First-principles data

At the PBEsol level, a sheet of GeTe shows a lattice parameter a of 4.168 angstrom, a unit-cell parameter b of 4.215 angstrom, a mean NN distance of 2.696 angstrom, an out-of-plane distance between the outermost atoms of 3.037 angstrom, a minimum distance from Te to its nearest neighbors of 2.696 angstrom and a distance from tellurium to the furthest atom in its first coordination sphere of 3.102 angstrom.

At the r²SCAN level, Ta2SrPbO6 [P4/mmm, #123] shows a lattice parameter a of 4.037 angstrom, a cell length c of 8.109 angstrom, a crystal density of 9.459 g cm⁻³, a mean NN distance of 2.180 angstrom, a minimum distance from O to its nearest neighbors of 2.006 angstrom and a distance from oxygen to the furthest atom in its first coordination sphere of 2.048 angstrom.

According to r²SCAN, iron antimonate [F222, #22] (biaxially strained by +2.4% in the (100) plane) has a lattice parameter a of 5.508 angstrom, a unit-cell parameter b of 5.509 angstrom, a cell length c of 10.12 angstrom, a crystal density of 5.227 g cm⁻³, a mean NN distance of 1.984 angstrom and a minimum distance from Sb to its nearest neighbors of 1.962 angstrom. As measured, unstrained FeSbO4 (rutile, P42/mnm) has a density of 6 g/cm³ (powder).

According to PBE, ZrNbO4 [P-4m2, #115] (biaxially strained by -1.5% in the (110) plane) has a lattice parameter a of 3.582 angstrom, a cell length c of 5.099 angstrom, a crystal density of 6.299 g cm⁻³, a mean NN distance of 2.061 angstrom, a minimum distance from O to its nearest neighbors of 2.046 angstrom and a distance from oxygen to the furthest atom in its first coordination sphere of 2.075 angstrom.

According to r²SCAN, AgW3 [Cmmm, #65] (under an applied pressure of 4.5 GPa) has a lattice parameter a of 3.180 angstrom, a unit-cell parameter b of 4.396 angstrom, a cell length c of 9.127 angstrom, a crystal density of 17.17 g cm⁻³ and a mean NN distance of 2.712 angstrom.

At the r²SCAN level, NbO2 [I41/a] shows a lattice parameter a of 9.686 angstrom, a cell length c of 5.991 angstrom, a crystal density of 5.905 g cm⁻³, a mean NN distance of 1.952 angstrom, a minimum distance from O to its nearest neighbors of 1.924 angstrom and a distance from oxygen to the furthest atom in its first coordination sphere of 2.180 angstrom. Experiment gives NbO2 (tetragonal, I41/a) a density of 5.9 g/cm³ (theoretical density).

According to rev-vdW-DF2, MoWTe4 [P-6m2, #187] has a lattice parameter a of 3.549 angstrom, a cell length c of 14.10 angstrom, a crystal density of 8.529 g cm⁻³, a mean NN distance of 2.741 angstrom, a minimum distance from Mo to its nearest neighbors of 2.738 angstrom and a distance from molybdenum to the furthest atom in its first coordination sphere of 2.738 angstrom.

At the r2SCAN+D3(BJ) level, Be4I5Br3 [P1, #1] (under an applied pressure of 1 GPa) shows a lattice parameter a of 6.723 angstrom, a unit-cell parameter b of 6.737 angstrom, a cell length c of 8.114 angstrom, a crystal density of 4.279 g cm⁻³, a mean NN distance of 2.278 angstrom and a minimum distance from Be to its nearest neighbors of 2.186 angstrom.

According to PBE, GaFe2P [P21, #4] has a lattice parameter a of 4.569 angstrom, a unit-cell parameter b of 4.553 angstrom, a cell length c of 4.584 angstrom, a crystal density of 7.415 g cm⁻³, a mean NN distance of 2.262 angstrom and a conventional-cell β of 94.01 °.

According to PBEsol, ZnScAlS4 [R3m] (at 4 GPa) has a lattice parameter a of 3.671 angstrom, a cell length c of 34.16 angstrom, a crystal density of 3.317 g cm⁻³, a mean NN distance of 2.302 angstrom and a mean radius of the first coordination shell around the sulfur site of 2.441 angstrom.

According to PBEsol, zirconia [P42/nmc, #137] (-3% [001] uniaxial strain) has a lattice parameter a of 3.600 angstrom, a cell length c of 5.021 angstrom, a crystal density of 6.290 g cm⁻³, a mean NN distance of 2.090 angstrom, a minimum distance from O to its nearest neighbors of 2.090 angstrom and a distance from oxygen to the furthest atom in its first coordination sphere of 2.090 angstrom. As measured, unstrained ZrO2 (tetragonal, P42/nmc) has a = 5.11 Å (face-centred fluorite-type cell) and a density of 6.1 g/cm³ (theoretical density).

According to PBE, TiPbO2S [Amm2, #38] (under an applied pressure of 12 GPa) has a lattice parameter a of 4.725 angstrom, a unit-cell parameter b of 5.533 angstrom, a cell length c of 5.564 angstrom, a crystal density of 7.287 g cm⁻³, a mean NN distance of 2.104 angstrom and a minimum distance from Ti to its nearest neighbors of 1.806 angstrom.

At the r2SCAN+D3(BJ) level, SnSSe [P3m1, #156] shows a lattice parameter a of 3.743 angstrom, a cell length c of 30.41 angstrom, a crystal density of 5.169 g cm⁻³, a mean NN distance of 2.632 angstrom, a minimum distance from Sn to its nearest neighbors of 2.593 angstrom and a distance from tin to the furthest atom in its first coordination sphere of 2.689 angstrom.

According to PBEsol, VTaO5 [Pm, #6] has a lattice parameter a of 3.786 angstrom, a unit-cell parameter b of 3.636 angstrom, a cell length c of 6.410 angstrom, a crystal density of 5.999 g cm⁻³, a mean NN distance of 1.819 angstrom and a conventional-cell β of 102.0 °.

According to PBEsol, Fe2AsBr [P-6m2] (no spin) has a lattice parameter a of 3.504 angstrom, a crystal density of 7.497 g cm⁻³ and a mean NN distance of 2.408 angstrom.

At the PBE level, Mn5Au4Cu [Imma] shows a lattice parameter a of 3.565 angstrom, a unit-cell parameter b of 4.200 angstrom and a cell length c of 42.44 angstrom.

At the r²SCAN level, GeScSbSe2Te2 [I-4m2, #119] (+1.2% [001] uniaxial strain) shows a lattice parameter a of 5.763 angstrom, a cell length c of 11.95 angstrom, a crystal density of 5.462 g cm⁻³, a mean NN distance of 2.832 angstrom, a minimum distance from Se to its nearest neighbors of 2.759 angstrom and a distance from selenium to the furthest atom in its first coordination sphere of 2.890 angstrom.

According to PBE+U, FeLa4NaO8 [Cmmm, #65] has a lattice parameter a of 5.651 angstrom, a unit-cell parameter b of 12.52 angstrom and a cell length c of 5.693 angstrom.

At the LDA level, Ag2Se [Cmcm] (started as Cmcm) shows a lattice parameter a of 4.502 angstrom, a unit-cell parameter b of 7.797 angstrom, a cell length c of 7.101 angstrom, a crystal density of 7.853 g cm⁻³, a mean NN distance of 2.516 angstrom and a shortest Ag–X distance (X any atom) of 2.482 angstrom. Experiment gives Ag2Se (P212121) a density of 8 g/cm³.

At the PBEsol level, VLiSe2 [R-3m, #166] (under an applied pressure of 6 GPa) shows a lattice parameter a of 3.554 angstrom, a cell length c of 18.01 angstrom, a crystal density of 5.456 g cm⁻³, a mean NN distance of 2.526 angstrom, a minimum distance from Li to its nearest neighbors of 2.577 angstrom and a distance from lithium to the furthest atom in its first coordination sphere of 2.577 angstrom.

According to PBEsol, NiRuSi4 [R-3m, #166] has a lattice parameter a of 3.862 angstrom, a cell length c of 19.38 angstrom, a crystal density of 5.416 g cm⁻³ and a mean NN distance of 2.352 angstrom.

According to r²SCAN, KLaHfTiO6 [F-43m] (at 2 GPa) has a lattice parameter a of 7.970 angstrom, a crystal density of 6.565 g cm⁻³, a mean NN distance of 2.129 angstrom, a minimum distance from K to its nearest neighbors of 2.818 angstrom, a distance from potassium to the furthest atom in its first coordination sphere of 2.818 angstrom and a (V − V0)/V0 of -1.019 %.

According to PBEsol, an isolated sheet of Pt2Sn2S4Te3Se (uniaxially strained by +4.5% along a shortest lattice vector) has a lattice parameter a of 7.501 angstrom, a unit-cell parameter b of 13.31 angstrom, a mean NN distance of 2.525 angstrom, an out-of-plane distance between the outermost atoms of 3.521 angstrom, a minimum distance from Te to its nearest neighbors of 2.662 angstrom and a distance from tellurium to the furthest atom in its first coordination sphere of 2.921 angstrom.

According to PBE, Ge3SSeTe [P3m1] has a lattice parameter a of 4.010 angstrom, a cell length c of 10.42 angstrom, a crystal density of 5.226 g cm⁻³, a mean NN distance of 2.695 angstrom, a minimum distance from Se to its nearest neighbors of 2.682 angstrom and a distance from selenium to the furthest atom in its first coordination sphere of 3.119 angstrom.